- As₄Ga₂In₃Sb(112̄0) surface (R3m), d_slab = 4.2 Å: DFT (PBEsol) surface energy per unit area 0.41 J/m²
- Cu₂HfIn(1 1 0) surface (Fm3̄m), d_slab = 4.5 Å: PET-OMAD-S (machine-learned potential) surface energy per unit area 1.42 J/m²